DFT results

Ba2SrZr2PbO9 [P-3m1]; HSE06 (remark: doubtful: the cell and its end members may not have kept one structure); energy relative to the composition-weighted average of Ba3Zr2PbO9 and Sr3Zr2PbO9 in their P-3m1 forms: 0.086 meV/atom